Calculated properties

Q: What does DFT-r2SCAN give for Mn_Al at the Σ5 (310)[001] STGB of CsCl-type RhAl (solute on the Al site 1.3 Å away from the interface plane, boundary area of 0.84 nm² per solute atom) (remark: not checked against measurements)?
A: The segregation energy E_seg (zero: solute substituting in bulk RhAl, negative: bound) is -0.01 eV.